Calculated properties

[DFT-r2SCAN] Zn2SeTe (No. 47): E_form = -0.3 eV atom⁻¹